First-principles data

Calculations on CHCHCHCCCHO* → CCHCHCCCHO* + H* on Rh(211) with r²SCAN+rVV10//rev-vdW-DF2 (remark: not checked against measurements; the slab's lower magnetic state isn't used) yield an energy of reaction with all species adsorbed separately of -0.49 eV. With r²SCAN+rVV10//rev-vdW-DF2, we obtain for the reaction CH3CHC* → CH2CHC* + H* on Ni/Si-terminated NiSi(010) (axes b < a < c) (remark: not checked against measurements) an energy of reaction with all species adsorbed separately of -0.41 eV. Calculations on the reaction Hf(OiPr)4 → C12H27HfO4* + H* (by C-H scission; Hf(OiPr)4 = tetraisopropoxohafnium) at a full inhibitor layer of (dimethylamino)trimethylsilane (bound by SiMe3(NMe2) → SiC5H14N* + ½ H2; 2.0 per nm²) on clean tungsten (110) surface (surface cell area 1.48 nm²) with optB88-vdW//r²SCAN+rVV10 (remark: not checked against measurements; the inhibitors move aside, over an unknown barrier) yield an energy of the adsorbed products relative to the separated reactants of -0.35 eV. Calculations on the reaction O-H* + MoCl5 → O-MoCl4* + HCl at a full inhibitor layer of (dimethylamino)trimethylsilane (bound by SiMe3(NMe2) + H* → SiC3H9* + C2H7N; 2.8 per nm²) on a-SiO2 with an OH site density of 4.1 sites/nm² (surface cell area 1.45 nm²) with HSE06-D3(BJ)//r²SCAN+rVV10 (remark: not checked against measurements; one patch of a glass that a learned potential made; the slab has a lower form) yield an energy of the adsorbed products relative to the separated reactants of 1.32 eV. With optB88-vdW//rev-vdW-DF2, we obtain for CH3CH2CH3* → CH3CH2CH2* + H* on the Al-terminated θ-CuAl2(001) surface (remark: not checked against measurements) an energy of reaction with all species adsorbed separately of 0.21 eV. Calculations on the formation of Al(CH3CH(CH2)CH3)2* and Cl* from Al(CH3CH(CH2)CH3)2Cl* on the RuAl(100) slab terminated by Al atoms with rev-vdW-DF2 (remark: this method puts whole depositions too far uphill) yield an energy of reaction with all species adsorbed separately of 0.48 eV. With rev-vdW-DF2//r²SCAN+rVV10, we obtain for the reaction Hf(NEtMe)4 → C12H31HfN4* + H* (by C-H scission; Hf(NEtMe)4 = tetrakis(ethylmethylamido)hafnium) at a full inhibitor layer of butanal (bound by butanal → C4H7O* + ½ H2; 3.8 per nm²) on clean ruthenium (0001) surface (surface cell area 1.57 nm²) (remark: not checked against measurements; the inhibitors move aside, over an unknown barrier) an energy of the adsorbed products relative to the separated reactants of 0.36 eV. Calculations on the reaction MoO2Cl2* + Al* → MoO2Cl* + AlCl* on Mo(111) with r²SCAN+rVV10//rev-vdW-DF2 (remark: this method puts whole depositions too far uphill) yield an energy of reaction with all species adsorbed separately of -0.26 eV. With rev-vdW-DF2//r²SCAN+rVV10, we obtain for the reaction O-H* + PCl3 → O-PCl2* + HCl on a-HfO2 with an OH site density of 6.7 sites/nm² (surface cell area 1.19 nm²) (remark: not checked against measurements; one patch of a glass that a learned potential made; other bonds change too) an energy of the separated products relative to the separated reactants of -0.28 eV. Calculations on Sc(C2H5)I2* → ScI2* + C2H5* on Al/Sc-terminated Al3Sc(111) with rev-vdW-DF2 (remark: this method puts whole depositions too far uphill) yield an energy of reaction with all species adsorbed separately of 0.18 eV. With RPBE//rev-vdW-DF2, we obtain for the surface reaction SiCl* + H* → HCl* + Si* on the Si-terminated TaSi2(10-12) surface (remark: not checked against measurements) an energy of reaction with all species adsorbed separately of 1.15 eV. With rev-vdW-DF2, we obtain for the dissociation of adsorbed CH3CHC into adsorbed CH2CHC and adsorbed H on the Ru/Si-terminated (110) surface of CsCl-type RuSi (remark: not checked against measurements) an energy of reaction with all species adsorbed separately of 0.39 eV.